Formula	Case	Theory	Remark	Quadrupole coupling C_Q of ⁶⁷Zn [MHz]
amorphous InGaZnO4 (a-InGaZnO4)	Zn atom (bonded to 4 O at 1.91 to 2.14 Å), defect-free, quenched sample 1	r2SCAN with semicore states	such values missed their lab check; a learned potential made the glass	25.3